Calculated properties

Within RPBE, GaAs (space group F4̄3m, no. 216) (under uniaxial strain perpendicular to (110), in-plane lattice parameters fixed) is found to have a true axial stress σt under 18% tensile strain of 10.8 GPa, a true axial stress σt under 21% tensile strain of 11.1 GPa, a true axial stress σt under 24% tensile strain of 11.2 GPa, a true axial stress σt under 27% tensile strain of 11.0 GPa and a true axial stress σt under 30% tensile strain of 10.7 GPa.
AlN (space group P6₃mc, no. 186) (wurtzite, [0001] tension at a fixed hydrostatic pressure of 8 GPa, other stress components relaxed, stress and strain relative to the hydrostatic state) was studied in PBEsol, where its true axial stress σt under 15% tensile strain equals 47.9 GPa, its true axial stress σt under 17.5% tensile strain equals 51.1 GPa, its true axial stress σt under 18.8% tensile strain equals 51.3 GPa, its true axial stress σt under 20% tensile strain equals 51.1 GPa, its true axial stress σt under 21.2% tensile strain equals 49.5 GPa and its true axial stress σt under 22.5% tensile strain equals 47.4 GPa.
Si (space group Fd3̄m, no. 227) (under uniaxial strain perpendicular to (111), in-plane lattice parameters fixed) was studied in PBEsol, where its true axial stress σt under 18% tensile strain equals 20.0 GPa, its true axial stress σt under 21% tensile strain equals 19.7 GPa and its true axial stress σt under 24% tensile strain equals 18.4 GPa.
CoSi₂ (space group Fm3̄m, no. 225) (fluorite-type structure, in uniaxial strain normal to (110), lateral lattice held) was studied in PBEsol (remark: past the first instability in r2SCAN), where its true axial stress σt under 33% tensile strain equals 31.1 GPa.
InP (space group F4̄3m, no. 216) (tensile loading in the [211] direction, uniaxial stress state) was studied in RPBE, where its true axial stress σt under 1% tensile strain equals 0.80 GPa, its true axial stress σt under 2.5% tensile strain equals 1.99 GPa, its true axial stress σt under 5% tensile strain equals 3.89 GPa, its true axial stress σt under 7.5% tensile strain equals 5.63 GPa, its true axial stress σt under 10% tensile strain equals 7.16 GPa and its true axial stress σt under 12.5% tensile strain equals 8.42 GPa.
TiN (space group Fm3̄m, no. 225) (relaxed [111] tensile loading at a fixed hydrostatic pressure of −2 GPa, stress and strain measured from equilibrium at that pressure) was studied in RPBE (remark: past the first instability in r2SCAN), where its true axial stress σt under 30% tensile strain equals 84.9 GPa, its true axial stress σt under 32.5% tensile strain equals 88.1 GPa, its true axial stress σt under 35% tensile strain equals 90.5 GPa, its true axial stress σt under 37.5% tensile strain equals 92.2 GPa, its true axial stress σt under 40% tensile strain equals 93.3 GPa and its true axial stress σt under 42.5% tensile strain equals 93.7 GPa.